First-principles data

When Pd4PtBi in C2/m is calculated with r2SCAN meta-GGA, the electric field gradient Vzz at Bi is 9.31 ×10²¹ V/m², the asymmetry parameter of the electric field gradient at Bi is 0.52, the Bi NQCC (absolute value) is 95.0 MHz and the highest Bi NQR frequency is 15.5 MHz.